First-principles data

* SiSe2 (I-42d), (110) surface, 10.6 Å film: WC electron affinity 4.14 eV
* WMn2B4 (Immm, no. 71): DFT-PBEsol density of states within about 0.2 eV of the Fermi level 0.310 states/eV per atom, spin polarisation near the Fermi level -34.84 %, largest spin moment on one atom 1.931 μB
* tetragonal SiS2 (I-42d), (110) surface, 11.4 Å film: DFT-HSE06 electron affinity 3.99 eV
* ZrWN2 (P-6, no. 174), substitutional Bi impurity at the Zr site (BiZr) (3-fold site), Bi doping level: 11.1%: DFT-PBE density of states within about 0.4 eV of the Fermi level 0.166 states/eV per atom